DFT results

| Crystal | Case | Theory | Remark | Result |
|---|---|---|---|---|
| the reaction Si2H6* → 2 SiH3* on Mo(110) precovered with 10.7 F per nm² | 1.12 nm² cell | harmonic transition-state theory on optB88-vdW//rev-vdW-DF2 | the same calculation in rev-vdW-DF2 missed its lab check on clean surfaces' barriers; the layer rearranges into a higher form than its reference, and a lower one may exist; an adsorbed state may be short-lived; the layer has a lower arrangement that the search missed; only an estimate, as no saddle converged; further bonds break past the saddle | log10 of the backward rate constant in site⁻¹ s⁻¹ at 300 °C and unit coverages -15.4 |
| reaction H2O* + O* → 2 OH* on Si-terminated tetragonal MoSi2(112) | - | harmonic transition-state theory on rev-vdW-DF2 | this method missed its lab check on barriers | log10 of the backward rate constant in site⁻¹ s⁻¹ at 300 °C and unit coverages 1.2 |
| the reaction Al(CH3)2Cl* + TiBr4* → Al(CH3)2BrCl* + TiBr3* on Al-terminated Al3Ti(110) | - | harmonic transition-state theory on optB88-vdW//rev-vdW-DF2 | the same calculation in rev-vdW-DF2 missed its lab check on barriers; the program warned about an electronic state; only an estimate, as no saddle converged | log10 of the backward rate constant in site⁻¹ s⁻¹ at 300 °C and unit coverages 8.5 |
| the reaction Al(acac)Cl2* → Al(acac)Cl* + Cl* on Al/Rh-terminated RhAl(110) | acac: acetylacetonate | harmonic transition-state theory on RPBE//rev-vdW-DF2 | - | log10 of the backward rate constant in site⁻¹ s⁻¹ at 300 °C and unit coverages 6.1; log10 of the fraction of gas-phase collisions with the surface that lead to reaction at 300 °C -17.6 |
| reaction OH* → H* + O* on Co/Si-terminated CoSi(100) precovered with 15.4 Si per nm² | supercell area of 1.17 nm² | harmonic transition-state theory on rev-vdW-DF2 | this method missed its lab check on clean surfaces' barriers; the surface itself rearranges; the layer rearranges into a higher form than its reference, and a lower one may exist; the barrier may be too high, as the path starts above the reactants' lowest state | log10 of the backward rate constant in site⁻¹ s⁻¹ at 300 °C and unit coverages -2.0 |
| dissociation of Mo(HI)(NH)I$_{2}$* into Mo(NH)I$_{2}$* and HI* on Mo/N-terminated β-Mo$_{2}$N(001) | - | harmonic transition-state theory on optB88-vdW//rev-vdW-DF2 | the same calculation in rev-vdW-DF2 missed its lab check on barriers; the program warned about an electronic state; the path may not begin at the reactant's pose; only an estimate, as no saddle converged | log10 of the backward rate constant in site⁻¹ s⁻¹ at 300 °C and unit coverages 8.9 |
| elementary step CHCHC* + * → CHC* + CH* on Si-terminated TaSi$_{2}$(10$\bar{1}$2) | - | harmonic transition-state theory on r2SCAN+rVV10//rev-vdW-DF2 | the same calculation in rev-vdW-DF2 missed its lab check on barriers; a much lower path may exist | log10 of the backward rate constant in site⁻¹ s⁻¹ at 300 °C and unit coverages -2.2 |
| reaction ring-C6* → chain-C6* on Al-terminated θ-CuAl2(001) | chain-C6: a chain of bare carbon atoms, ring-C6: a ring of bare carbon atoms | harmonic transition-state theory on r2SCAN+rVV10//rev-vdW-DF2 | the same calculation in rev-vdW-DF2 missed its lab check on barriers | base-10 logarithm of the reverse reaction rate constant in s⁻¹ at 300 °C -7.7 |
| CH$_{3}$N* → CH$_{3}$* + N* on the Si-terminated C54-TiSi$_{2}$(111) surface | - | harmonic transition-state theory on RPBE//rev-vdW-DF2 | a lower minimum than the products' lies just after the saddle | log10 of the backward rate constant in site⁻¹ s⁻¹ at 300 °C and unit coverages -3.2 |
| the reaction Ru(dmbd)(CO)3* → Ru(CO)3* + dmbd* on Ru(10-11) | dmbd: 2,3-dimethylbutadiene | harmonic transition-state theory on rev-vdW-DF2 | this method missed its lab check on barriers; a ligand is bound by another atom than usual; it probably has a faster way to split; only an estimate, as no saddle converged | log10 of the backward rate constant in site⁻¹ s⁻¹ at 300 °C and unit coverages 5.6 |
| decomposition of surface-bound CH$_{3}$CHO to surface-bound CH$_{3}$CO and hydrogen adatom on Cu(111) | - | harmonic transition-state theory on RPBE//rev-vdW-DF2 | - | log10 of the backward rate constant in site⁻¹ s⁻¹ at 300 °C and unit coverages 8.2; log10 of the fraction of gas-phase collisions with the surface that lead to reaction at 300 °C -13.7 |
| reaction NiCl* → Ni* + Cl* on Al/Ni-terminated NiAl(110) precovered with 7.5 AlCl per nm² | supercell area of 0.94 nm² | harmonic transition-state theory on RPBE//rev-vdW-DF2 | the layer rearranges into a higher form than its reference, and a lower one may exist; an adsorbed state may be short-lived; the barrier may be far too high, as the top wasn't joined to the reactant; no saddle, as the path falls straight to the products | log10 of the backward rate constant in site⁻¹ s⁻¹ at 300 °C and unit coverages 2.8 |